Simulation summary

solid Ga(C5H13N3)H3 (C5H13N3 has SMILES CN(C)C(=N)N(C)C), molecular solid, P21/c, 4 f.u. per primitive cell / rev-vdW-DF2 / average Ga–N bond length 2.002 angstrom / smallest intermolecular H–H separation 1.84 angstrom / smallest intermolecular C–H separation 2.86 angstrom / smallest intermolecular C–C separation 3.47 angstrom / smallest intermolecular Ga–C separation 3.82 angstrom